Nb1 Si2 in Cmcm
functional: PBEsol+DMFT
largest lasting moment of a d shell in the paramagnet: 0.054 μB
largest instantaneous moment of a d shell: 1.706 μB
mass enhancement of the quasiparticles: 1.061

Al2 Pt1 Ru1 in P4/mmm
functional: PBEsol+DMFT
largest lasting moment of a d shell in the paramagnet: 0.000 μB
largest instantaneous moment of a d shell: 1.362 μB
mass enhancement of the quasiparticles: 1.063

tetragonal SrRuO3 in I4/mcm, (110)-plane biaxial strain: +1%
functional: PBEsol+DMFT
largest lasting moment of a d shell in the paramagnet: 1.221 μB
largest instantaneous moment of a d shell: 1.858 μB
mass enhancement of the quasiparticles: 2.631

Co1 Fe2 Ni2 Pt1 in P4mm, (110) plane strained biaxially by -2.4%, remaining dimensions unchanged
functional: PBEsol+DMFT
largest lasting moment of a d shell in the paramagnet: 2.298 μB
largest instantaneous moment of a d shell: 2.625 μB

Lu1 Nb1 S4 in C2/c
functional: PBEsol+DMFT
largest lasting moment of a d shell in the paramagnet: 0.037 μB
largest instantaneous moment of a d shell: 1.632 μB

Te2 V1 in P-6m2, (0001)-plane biaxial strain: -1%
functional: PBEsol+DMFT
largest lasting moment of a d shell in the paramagnet: 0.783 μB
largest instantaneous moment of a d shell: 2.005 μB
mass enhancement of the quasiparticles: 1.815

Ti6AgSn2 in P-62m
functional: PBEsol+DMFT
largest lasting moment of a d shell in the paramagnet: 0.266 μB
largest instantaneous moment of a d shell: 1.704 μB
mass enhancement of the quasiparticles: 1.296

Co1 Mo4 Nb1 in Cmmm
functional: PBEsol+DMFT
largest lasting moment of a d shell in the paramagnet: 0.888 μB
largest instantaneous moment of a d shell: 1.764 μB
mass enhancement of the quasiparticles: 1.775

Ge1 Pd1 in R-3m
functional: PBEsol+DMFT
largest lasting moment of a d shell in the paramagnet: 0.017 μB
largest instantaneous moment of a d shell: 0.754 μB
mass enhancement of the quasiparticles: 1.016

Co1 Pt7 in I4/mmm
functional: PBEsol+DMFT
largest lasting moment of a d shell in the paramagnet: 1.845 μB
largest instantaneous moment of a d shell: 2.031 μB

Br2 Cu1 H4 O2 in C2/m
functional: PBEsol+DMFT
remark: not the ground state
largest lasting moment of a d shell in the paramagnet: 0.899 μB
largest instantaneous moment of a d shell: 0.956 μB

Ag1 Au1 Cs2 S4 Ti1 in C222
functional: PBEsol+DMFT
largest lasting moment of a d shell in the paramagnet: 0.050 μB
largest instantaneous moment of a d shell: 1.494 μB

L10-ordered IrMn, ε_[001] = +2.25%, uniaxial
functional: PBEsol+DMFT
largest lasting moment of a d shell in the paramagnet: 3.045 μB
largest instantaneous moment of a d shell: 3.352 μB

Mn2CoGe in F-43m, -2% biaxial strain in the (001) plane
functional: PBEsol+DMFT
largest lasting moment of a d shell in the paramagnet: 3.312 μB
largest instantaneous moment of a d shell: 3.520 μB

orthorhombic SrCuO2, under an applied pressure of 2.5 GPa
functional: PBEsol+DMFT
largest lasting moment of a d shell in the paramagnet: 0.791 μB
largest instantaneous moment of a d shell: 0.920 μB

CsCl-type CoSi in Pm-3m, shear strain of +4.5% between the [001] and [110] directions
functional: PBEsol+DMFT
largest lasting moment of a d shell in the paramagnet: 0.256 μB
largest instantaneous moment of a d shell: 1.314 μB
mass enhancement of the quasiparticles: 1.434

Hf1 Pt9 Ti2 in P-3m1
functional: PBEsol+DMFT
largest lasting moment of a d shell in the paramagnet: 0.127 μB
largest instantaneous moment of a d shell: 1.553 μB
mass enhancement of the quasiparticles: 1.101

Ag1 V1 Zr1 in P4/nmm, under an applied pressure of 2.5 GPa
functional: PBEsol+DMFT
largest lasting moment of a d shell in the paramagnet: 0.261 μB
largest instantaneous moment of a d shell: 1.916 μB
mass enhancement of the quasiparticles: 1.176

Au4 Cr1 in C2/m
functional: PBEsol+DMFT
largest lasting moment of a d shell in the paramagnet: 4.329 μB
largest instantaneous moment of a d shell: 4.415 μB

Ir1 Ni4 in I4/m
functional: PBEsol+DMFT
largest lasting moment of a d shell in the paramagnet: 0.192 μB
largest instantaneous moment of a d shell: 1.056 μB
mass enhancement of the quasiparticles: 1.591

Al1 Fe1 Ni1 Ti1 in F-43m, (001) plane strained biaxially by +4.5%, remaining dimensions unchanged
functional: PBEsol+DMFT
largest lasting moment of a d shell in the paramagnet: 0.668 μB
largest instantaneous moment of a d shell: 1.813 μB
mass enhancement of the quasiparticles: 1.802

ZrTiGe2Si2 in C2/m
functional: PBEsol+DMFT
largest lasting moment of a d shell in the paramagnet: 0.145 μB
largest instantaneous moment of a d shell: 1.632 μB
mass enhancement of the quasiparticles: 1.063

Cu1 Ni1 P2 Sr2 in Amm2
functional: PBEsol+DMFT
largest lasting moment of a d shell in the paramagnet: 0.167 μB
largest instantaneous moment of a d shell: 0.956 μB
mass enhancement of the quasiparticles: 1.383

Au1 Fe1 Ni1 in I4mm
functional: PBEsol+DMFT
largest lasting moment of a d shell in the paramagnet: 2.493 μB
largest instantaneous moment of a d shell: 2.718 μB